DFT results

formula, case, method, mean distance from O to 3 W neighbours (for the defect's O) [Å], net spin moment [μB]
2H-WSe₂, "(O_Se–V_Se) defect complex, 2H polytype, experimental lattice, charge -1, Cs symmetry close to C3v", r²SCAN, 2.049, 1